According to HSE06+D3, Ga2SiTe in I-42d has a mean atomic volume of 24.9 Å^3/atom.
According to DFT (r2SCAN), tetragonal Bi10 Cs1 Nb20 Ta35 in P4/m has a mean atomic volume of 22.5 Å^3/atom.